formula  space group  method  vt (polycrystal) [km s⁻¹]  Debye temperature from elastic wave velocities [K]
Cu4O4SSe3Y4  I4mm, tetragonal  MACE-MPA-0+D3(BJ) (machine-learned potential)  2.347  311.4
CuFeNi2Pt  Pm, monoclinic  MACE-MPA-0 (machine-learned potential)  2.533  362.5